First-principles data

Formula	Method	Remark	Result
Cr-alloyed Ta(110), with a top-layer Cr fraction of 0.25	PBEsol	the added element's arrangement is assumed	mean d-band energy of surface-layer Cr relative to the Fermi energy 0.36 eV; mean d-band energy of surface-layer Ta relative to the Fermi energy 1.11 eV
Cr-alloyed Ru(0001), with a top-layer Cr fraction of 0.25	PBEsol	the added element's arrangement is assumed	mean d-band energy of surface-layer Cr relative to the Fermi energy -0.20 eV; mean d-band energy of surface-layer Ru relative to the Fermi energy -1.44 eV